Calculated properties

Calculations on MnNi6Ga (space group P-6m2) with DFT (PBEsol) yield a lattice parameter a of 4.980 Å, a c of 4.053 Å and a mean bond length at the Ni site for 12-fold coordination of 2.486 Å.
With hybrid DFT (HSE06), we obtain for Ca3Al3Si2NbO14 (space group P321) a lattice parameter a of 8.020 Å and a c of 4.912 Å.